Simulation summary

* P at the fcc Ir Σ5 (310)[001] symmetric tilt GB, lowest-energy site, one solute atom per 0.94 nm²: r²SCAN distance from the P solute to the nearest Ir atom 2.29 Å, Bader partial charge of the P impurity atom 0.28 e, Voronoi polyhedral volume of the P solute atom 12.8 Å^3